intermetallic PdCu₃Al₈ (Pm3̄m), spin-orbit: if heavy / r²SCAN / phonon-limited resistivity at 300 K along the best direction in r2SCAN, with any correction for spin-orbit coupling 6.37 μΩ cm / ratio of the highest to the lowest resistivity by direction in r2SCAN, with any correction for spin-orbit coupling 1.00 / phonon-limited resistivity at 77 K by Ziman's formula in r2SCAN, with any correction for spin-orbit coupling 0.67 μΩ cm / rise of the phonon-limited resistivity with temperature at 300 K in r2SCAN, with any correction for spin-orbit coupling 0.396 % per K / Drude lifetime of the electrons at 300 K in r2SCAN, with any correction for spin-orbit coupling 15.1 fs / plasma energy in r2SCAN, with any correction for spin-orbit coupling 7.13 eV
Mo2 P1 Si1 (P6̄m2), spin-orbit: if heavy / r²SCAN / phonon-limited resistivity at 300 K along the best direction in r2SCAN, with any correction for spin-orbit coupling 16.38 μΩ cm / ratio of the highest to the lowest resistivity by direction in r2SCAN, with any correction for spin-orbit coupling 1.15 / phonon-limited resistivity at 77 K by Ziman's formula in r2SCAN, with any correction for spin-orbit coupling 1.56 μΩ cm / rise of the phonon-limited resistivity with temperature at 300 K in r2SCAN, with any correction for spin-orbit coupling 0.411 % per K / Drude lifetime of the electrons at 300 K in r2SCAN, with any correction for spin-orbit coupling 13.7 fs / plasma energy in r2SCAN, with any correction for spin-orbit coupling 4.46 eV
Ni4Si3P (Pm), spin-orbit: if heavy / r²SCAN / phonon-limited resistivity at 300 K along the best direction in r2SCAN, with any correction for spin-orbit coupling 15.05 μΩ cm / ratio of the highest to the lowest resistivity by direction in r2SCAN, with any correction for spin-orbit coupling 1.35 / phonon-limited resistivity at 77 K by Ziman's formula in r2SCAN, with any correction for spin-orbit coupling 1.92 μΩ cm / rise of the phonon-limited resistivity with temperature at 300 K in r2SCAN, with any correction for spin-orbit coupling 0.390 % per K / Drude lifetime of the electrons at 300 K in r2SCAN, with any correction for spin-orbit coupling 12.6 fs / plasma energy in r2SCAN, with any correction for spin-orbit coupling 4.76 eV
Sc₃Se₄ (scandium selenide) (Pm3̄m), spin-orbit: if heavy / r²SCAN / phonon-limited resistivity at 300 K along the best direction in r2SCAN, with any correction for spin-orbit coupling 29.48 μΩ cm / ratio of the highest to the lowest resistivity by direction in r2SCAN, with any correction for spin-orbit coupling 1.00 / phonon-limited resistivity at 77 K by Ziman's formula 3.18 μΩ cm / rise of the phonon-limited resistivity with temperature at 300 K in r2SCAN, with any correction for spin-orbit coupling 0.382 % per K / Drude lifetime of the electrons at 300 K in r2SCAN, with any correction for spin-orbit coupling 13.8 fs / plasma energy in r2SCAN, with any correction for spin-orbit coupling 3.47 eV
intermetallic Ca₂Pd₃Zn (R3̄m), spin-orbit: if heavy / r²SCAN / phonon-limited resistivity at 300 K along the best direction in r2SCAN, with any correction for spin-orbit coupling 7.46 μΩ cm / ratio of the highest to the lowest resistivity by direction in r2SCAN, with any correction for spin-orbit coupling 1.67 / phonon-limited resistivity at 77 K by Ziman's formula in r2SCAN, with any correction for spin-orbit coupling 1.85 μΩ cm / rise of the phonon-limited resistivity with temperature at 300 K in r2SCAN, with any correction for spin-orbit coupling 0.352 % per K / Drude lifetime of the electrons at 300 K 25.2 fs / plasma energy in r2SCAN 4.36 eV
Ca2Mg2Cu3Zn12 (R-3m), spin-orbit: if heavy / r²SCAN / phonon-limited resistivity at 300 K along the best direction in r2SCAN, with any correction for spin-orbit coupling 12.64 μΩ cm / ratio of the highest to the lowest resistivity by direction in r2SCAN, with any correction for spin-orbit coupling 1.17 / phonon-limited resistivity at 77 K by Ziman's formula in r2SCAN, with any correction for spin-orbit coupling 2.34 μΩ cm / rise of the phonon-limited resistivity with temperature at 300 K in r2SCAN, with any correction for spin-orbit coupling 0.358 % per K / Drude lifetime of the electrons at 300 K in r2SCAN, with any correction for spin-orbit coupling 13.2 fs / plasma energy in r2SCAN, with any correction for spin-orbit coupling 5.15 eV
TcRuB4 (Pmmn), spin-orbit: if heavy / r²SCAN / phonon-limited resistivity at 300 K along the best direction in r2SCAN, with any correction for spin-orbit coupling 6.14 μΩ cm / ratio of the highest to the lowest resistivity by direction in r2SCAN, with any correction for spin-orbit coupling 3.03 / phonon-limited resistivity at 77 K by Ziman's formula 0.71 μΩ cm / rise of the phonon-limited resistivity with temperature at 300 K in r2SCAN, with any correction for spin-orbit coupling 0.457 % per K / Drude lifetime of the electrons at 300 K in r2SCAN, with any correction for spin-orbit coupling 21.1 fs / plasma energy in r2SCAN, with any correction for spin-orbit coupling 4.62 eV
Zr5Al2SiN (C2/m), spin-orbit: if heavy / r²SCAN / phonon-limited resistivity at 300 K along the best direction in r2SCAN, with any correction for spin-orbit coupling 95.66 μΩ cm / ratio of the highest to the lowest resistivity by direction in r2SCAN, with any correction for spin-orbit coupling 2.29 / phonon-limited resistivity at 77 K by Ziman's formula in r2SCAN, with any correction for spin-orbit coupling 25.84 μΩ cm / rise of the phonon-limited resistivity with temperature at 300 K in r2SCAN, with any correction for spin-orbit coupling 0.362 % per K / Drude lifetime of the electrons at 300 K in r2SCAN, with any correction for spin-orbit coupling 6.1 fs / plasma energy in r2SCAN, with any correction for spin-orbit coupling 2.32 eV
PdBe₄B (palladium beryllium boride) (R3m), spin-orbit: if heavy / r²SCAN / phonon-limited resistivity at 300 K along the best direction in r2SCAN, with any correction for spin-orbit coupling 18.54 μΩ cm / ratio of the highest to the lowest resistivity by direction in r2SCAN, with any correction for spin-orbit coupling 1.04 / phonon-limited resistivity at 77 K by Ziman's formula in r2SCAN, with any correction for spin-orbit coupling 1.41 μΩ cm / rise of the phonon-limited resistivity with temperature at 300 K 0.458 % per K / Drude lifetime of the electrons at 300 K in r2SCAN, with any correction for spin-orbit coupling 8.8 fs / plasma energy in r2SCAN, with any correction for spin-orbit coupling 5.41 eV
Cu₃Si₂ (copper silicide) (R3̄m) / r²SCAN / phonon-limited resistivity at 300 K along the best direction in r2SCAN, with any correction for spin-orbit coupling 8.66 μΩ cm
YCo₂Si₂ (yttrium cobalt silicide) (I4/mmm), spin-orbit: if heavy / r²SCAN / phonon-limited resistivity at 300 K along the best direction in r2SCAN, with any correction for spin-orbit coupling 7.91 μΩ cm / ratio of the highest to the lowest resistivity by direction in r2SCAN, with any correction for spin-orbit coupling 2.09 / phonon-limited resistivity at 77 K by Ziman's formula 1.20 μΩ cm / rise of the phonon-limited resistivity with temperature at 300 K in r2SCAN, with any correction for spin-orbit coupling 0.404 % per K / Drude lifetime of the electrons at 300 K in r2SCAN, with any correction for spin-orbit coupling 24.1 fs / plasma energy in r2SCAN, with any correction for spin-orbit coupling 4.09 eV
ZrNb₂Be₂Ge₂ (zirconium niobium beryllium germanide) (Immm), spin-orbit: if heavy / r²SCAN / phonon-limited resistivity at 300 K along the best direction in r2SCAN, with any correction for spin-orbit coupling 27.11 μΩ cm / ratio of the highest to the lowest resistivity by direction in r2SCAN, with any correction for spin-orbit coupling 1.00 / phonon-limited resistivity at 77 K by Ziman's formula in r2SCAN, with any correction for spin-orbit coupling 3.43 μΩ cm / rise of the phonon-limited resistivity with temperature at 300 K in r2SCAN, with any correction for spin-orbit coupling 0.388 % per K / Drude lifetime of the electrons at 300 K in r2SCAN, with any correction for spin-orbit coupling 20.6 fs / plasma energy in r2SCAN, with any correction for spin-orbit coupling 2.96 eV
TcSi (P-6m2), spin-orbit: if heavy / r²SCAN / phonon-limited resistivity at 300 K along the best direction in r2SCAN, with any correction for spin-orbit coupling 12.39 μΩ cm / ratio of the highest to the lowest resistivity by direction in r2SCAN, with any correction for spin-orbit coupling 3.92 / phonon-limited resistivity at 77 K by Ziman's formula in r2SCAN, with any correction for spin-orbit coupling 1.94 μΩ cm / rise of the phonon-limited resistivity with temperature at 300 K in r2SCAN, with any correction for spin-orbit coupling 0.385 % per K / Drude lifetime of the electrons at 300 K in r2SCAN, with any correction for spin-orbit coupling 11.8 fs / plasma energy in r2SCAN, with any correction for spin-orbit coupling 5.02 eV
LiMgTi₄N₆ (lithium magnesium titanium nitride) (Pmmm), spin-orbit: if heavy / r²SCAN / phonon-limited resistivity at 300 K along the best direction in r2SCAN, with any correction for spin-orbit coupling 35.83 μΩ cm / ratio of the highest to the lowest resistivity by direction in r2SCAN, with any correction for spin-orbit coupling 3.06 / phonon-limited resistivity at 77 K by Ziman's formula in r2SCAN, with any correction for spin-orbit coupling 2.52 μΩ cm / rise of the phonon-limited resistivity with temperature at 300 K 0.478 % per K / Drude lifetime of the electrons at 300 K in r2SCAN, with any correction for spin-orbit coupling 10.7 fs / plasma energy in r2SCAN, with any correction for spin-orbit coupling 3.08 eV
B1 Sc2 Se1 Si1 (P6̄m2), spin-orbit: if heavy / r²SCAN / phonon-limited resistivity at 300 K along the best direction in r2SCAN, with any correction for spin-orbit coupling 10.12 μΩ cm / ratio of the highest to the lowest resistivity by direction in r2SCAN, with any correction for spin-orbit coupling 6.82 / phonon-limited resistivity at 77 K by Ziman's formula 1.12 μΩ cm / rise of the phonon-limited resistivity with temperature at 300 K in r2SCAN, with any correction for spin-orbit coupling 0.430 % per K / Drude lifetime of the electrons at 300 K in r2SCAN, with any correction for spin-orbit coupling 17.9 fs / plasma energy in r2SCAN, with any correction for spin-orbit coupling 4.40 eV
C2 F1 Y4 (Imma) / r²SCAN / phonon-limited resistivity at 300 K along the best direction in r2SCAN, with any correction for spin-orbit coupling 37.63 μΩ cm
Ni₃Ga₂Ge (nickel gallium germanide) (P6/mmm), spin-orbit: if heavy / r²SCAN / phonon-limited resistivity at 300 K along the best direction in r2SCAN, with any correction for spin-orbit coupling 4.77 μΩ cm / ratio of the highest to the lowest resistivity by direction in r2SCAN, with any correction for spin-orbit coupling 4.46 / phonon-limited resistivity at 77 K by Ziman's formula in r2SCAN, with any correction for spin-orbit coupling 1.49 μΩ cm / rise of the phonon-limited resistivity with temperature at 300 K in r2SCAN, with any correction for spin-orbit coupling 0.366 % per K / Drude lifetime of the electrons at 300 K in r2SCAN, with any correction for spin-orbit coupling 16.4 fs / plasma energy in r2SCAN, with any correction for spin-orbit coupling 5.50 eV
Mg2ZrN2 (P-3m1) / r²SCAN / phonon-limited resistivity at 300 K along the best direction in r2SCAN, with any correction for spin-orbit coupling 11.92 μΩ cm
CoNi₂Si₆ (cobalt nickel silicide) (Immm), spin-orbit: if heavy / r²SCAN / phonon-limited resistivity at 300 K along the best direction in r2SCAN, with any correction for spin-orbit coupling 5.82 μΩ cm / ratio of the highest to the lowest resistivity by direction in r2SCAN, with any correction for spin-orbit coupling 1.02 / phonon-limited resistivity at 77 K by Ziman's formula in r2SCAN, with any correction for spin-orbit coupling 0.49 μΩ cm / rise of the phonon-limited resistivity with temperature at 300 K in r2SCAN, with any correction for spin-orbit coupling 0.427 % per K / Drude lifetime of the electrons at 300 K in r2SCAN, with any correction for spin-orbit coupling 29.3 fs / plasma energy in r2SCAN, with any correction for spin-orbit coupling 5.32 eV
intermetallic CaZn (Pm3̄m), spin-orbit: if heavy / r²SCAN / phonon-limited resistivity at 300 K along the best direction in r2SCAN, with any correction for spin-orbit coupling 14.15 μΩ cm / ratio of the highest to the lowest resistivity by direction in r2SCAN, with any correction for spin-orbit coupling 1.00 / phonon-limited resistivity at 77 K by Ziman's formula in r2SCAN, with any correction for spin-orbit coupling 2.90 μΩ cm / rise of the phonon-limited resistivity with temperature at 300 K in r2SCAN, with any correction for spin-orbit coupling 0.346 % per K / Drude lifetime of the electrons at 300 K in r2SCAN, with any correction for spin-orbit coupling 8.6 fs / plasma energy in r2SCAN, with any correction for spin-orbit coupling 6.32 eV
C5 S7 Sc12 (P3̄1m), spin-orbit: if heavy / r²SCAN / phonon-limited resistivity at 300 K along the best direction in r2SCAN, with any correction for spin-orbit coupling 22.48 μΩ cm / ratio of the highest to the lowest resistivity by direction in r2SCAN, with any correction for spin-orbit coupling 4.75 / phonon-limited resistivity at 77 K by Ziman's formula in r2SCAN, with any correction for spin-orbit coupling 2.00 μΩ cm / rise of the phonon-limited resistivity with temperature at 300 K 0.451 % per K / Drude lifetime of the electrons at 300 K in r2SCAN, with any correction for spin-orbit coupling 22.8 fs / plasma energy in r2SCAN, with any correction for spin-orbit coupling 2.65 eV
AlB2-type TiB₂, spin-orbit: if heavy / r²SCAN / phonon-limited resistivity at 300 K along the best direction in r2SCAN, with any correction for spin-orbit coupling 6.21 μΩ cm / ratio of the highest to the lowest resistivity by direction in r2SCAN, with any correction for spin-orbit coupling 1.28 / phonon-limited resistivity at 77 K by Ziman's formula in r2SCAN, with any correction for spin-orbit coupling 0.18 μΩ cm / rise of the phonon-limited resistivity with temperature at 300 K in r2SCAN, with any correction for spin-orbit coupling 0.551 % per K / Drude lifetime of the electrons at 300 K in r2SCAN, with any correction for spin-orbit coupling 51.6 fs / plasma energy in r2SCAN, with any correction for spin-orbit coupling 3.76 eV
B3 O1 Sc2 (R3̄m), spin-orbit: if heavy / r²SCAN / phonon-limited resistivity at 300 K along the best direction in r2SCAN, with any correction for spin-orbit coupling 17.68 μΩ cm / ratio of the highest to the lowest resistivity by direction in r2SCAN, with any correction for spin-orbit coupling 36.33 / phonon-limited resistivity at 77 K by Ziman's formula in r2SCAN, with any correction for spin-orbit coupling 1.18 μΩ cm / rise of the phonon-limited resistivity with temperature at 300 K 0.514 % per K / Drude lifetime of the electrons at 300 K in r2SCAN, with any correction for spin-orbit coupling 16.2 fs / plasma energy in r2SCAN, with any correction for spin-orbit coupling 3.39 eV
Ti3GaC2 (P63/mmc), spin-orbit: if heavy / r²SCAN / phonon-limited resistivity at 300 K along the best direction in r2SCAN, with any correction for spin-orbit coupling 13.96 μΩ cm / ratio of the highest to the lowest resistivity by direction in r2SCAN, with any correction for spin-orbit coupling 5.18 / phonon-limited resistivity at 77 K by Ziman's formula in r2SCAN, with any correction for spin-orbit coupling 2.39 μΩ cm / rise of the phonon-limited resistivity with temperature at 300 K in r2SCAN, with any correction for spin-orbit coupling 0.414 % per K / Drude lifetime of the electrons at 300 K in r2SCAN, with any correction for spin-orbit coupling 20.0 fs / plasma energy in r2SCAN, with any correction for spin-orbit coupling 3.58 eV
Ti₃NbN₄ (titanium niobium nitride) (P6₃/mmc), spin-orbit: if heavy / r²SCAN / phonon-limited resistivity at 300 K along the best direction in r2SCAN, with any correction for spin-orbit coupling 47.01 μΩ cm / ratio of the highest to the lowest resistivity by direction in r2SCAN, with any correction for spin-orbit coupling 1.14 / phonon-limited resistivity at 77 K by Ziman's formula in r2SCAN, with any correction for spin-orbit coupling 3.97 μΩ cm / rise of the phonon-limited resistivity with temperature at 300 K in r2SCAN, with any correction for spin-orbit coupling 0.433 % per K / Drude lifetime of the electrons at 300 K in r2SCAN, with any correction for spin-orbit coupling 5.2 fs / plasma energy in r2SCAN, with any correction for spin-orbit coupling 4.30 eV
Na₄Pd₂O (sodium palladium oxide) (I4/mmm) / r²SCAN / phonon-limited resistivity at 300 K along the best direction in r2SCAN, with any correction for spin-orbit coupling 6.32 μΩ cm
intermetallic Cu₇Ag (Pmmm) / r²SCAN / phonon-limited resistivity at 300 K along the best direction in r2SCAN, with any correction for spin-orbit coupling 1.93 μΩ cm
intermetallic ScTi₂Ru₃ (P3̄m1) / r²SCAN / phonon-limited resistivity at 300 K along the best direction in r2SCAN, with any correction for spin-orbit coupling 3.97 μΩ cm
Heusler Ni₂ZnGe, spin-orbit: if heavy / r²SCAN / phonon-limited resistivity at 300 K along the best direction in r2SCAN, with any correction for spin-orbit coupling 15.09 μΩ cm / ratio of the highest to the lowest resistivity by direction in r2SCAN, with any correction for spin-orbit coupling 1.00 / phonon-limited resistivity at 77 K by Ziman's formula in r2SCAN, with any correction for spin-orbit coupling 3.05 μΩ cm / rise of the phonon-limited resistivity with temperature at 300 K in r2SCAN, with any correction for spin-orbit coupling 0.347 % per K / Drude lifetime of the electrons at 300 K in r2SCAN, with any correction for spin-orbit coupling 6.7 fs / plasma energy in r2SCAN, with any correction for spin-orbit coupling 6.96 eV
InTi₃N₂ (indium titanium nitride) (P6₃/mmc) / r²SCAN / phonon-limited resistivity at 300 K along the best direction in r2SCAN, with any correction for spin-orbit coupling 74.67 μΩ cm
intermetallic Pd₅Cu₂In₂ (P4/mmm), spin-orbit: if heavy / r²SCAN / phonon-limited resistivity at 300 K along the best direction in r2SCAN, with any correction for spin-orbit coupling 4.62 μΩ cm / ratio of the highest to the lowest resistivity by direction in r2SCAN, with any correction for spin-orbit coupling 1.84 / phonon-limited resistivity at 77 K by Ziman's formula in r2SCAN, with any correction for spin-orbit coupling 1.25 μΩ cm / rise of the phonon-limited resistivity with temperature at 300 K in r2SCAN, with any correction for spin-orbit coupling 0.350 % per K / Drude lifetime of the electrons at 300 K 28.9 fs / plasma energy in r2SCAN 5.05 eV
ScBeSi (scandium beryllium silicide) (P6₃/mmc), spin-orbit: if heavy / r²SCAN / phonon-limited resistivity at 300 K along the best direction in r2SCAN, with any correction for spin-orbit coupling 12.96 μΩ cm / ratio of the highest to the lowest resistivity by direction in r2SCAN, with any correction for spin-orbit coupling 1.35 / phonon-limited resistivity at 77 K by Ziman's formula 0.91 μΩ cm / rise of the phonon-limited resistivity with temperature at 300 K in r2SCAN, with any correction for spin-orbit coupling 0.433 % per K / Drude lifetime of the electrons at 300 K in r2SCAN, with any correction for spin-orbit coupling 15.3 fs / plasma energy in r2SCAN, with any correction for spin-orbit coupling 4.75 eV